Computed values

We ran rev-vdW-DF2//r²SCAN+rVV10 on NH3 adsorbed on chlorinated α-Al2O3(0001), with 5.1 terminal Cl and 5.1 bridging OH per nm² (coverage 0.73 per nm², intact) (remark: not checked against measurements; at best metastable, as a reacted form is lower in r2SCAN+rVV10) and found that its adsorption energy (negative if bound) is -0.93 eV.
We ran HSE06-D3//r²SCAN+rVV10 on Sn(NMe2)4 adsorbed on α-cristobalite SiO2(101) with 4.9 Si-CH3 per nm² (coverage 0.61 per nm², intact) (remark: not checked against measurements; at best metastable, as a reacted form is lower in r2SCAN+rVV10) and found that its adsorption energy (negative if bound) is -0.61 eV.
When SF4 on hydroxylated monoclinic HfO2(-111) with 2.3 terminal and 2.3 bridging OH per nm² (coverage 0.76 per nm², intact) is calculated with ωB97M-V//r²SCAN+rVV10 (remark: not checked against measurements; partly dissociated, with a bond stretched by over 18%; at best metastable, as a reacted form is lower in r2SCAN+rVV10), the adsorption energy (negative if bound) is -1.16 eV.
When SiMe3Cl adsorbed on Si(111), with one H on each top Si atom (coverage 0.87 per nm², intact) is calculated with RPBE-D3//r²SCAN+rVV10 (remark: not checked against measurements), the adsorption energy (negative if bound) is -0.30 eV.
When BH3 adsorbed on Mo(110) precovered with 5.3 Cl per nm² (1.12 nm² cell) is calculated with optB88-vdW//rev-vdW-DF2 (remark: the same calculation in rev-vdW-DF2 missed its lab check on clean surfaces), the adsorption energy (negative if bound) is -2.22 eV and the change in adsorption energy from the clean surface (positive if weaker) is 0.59 eV.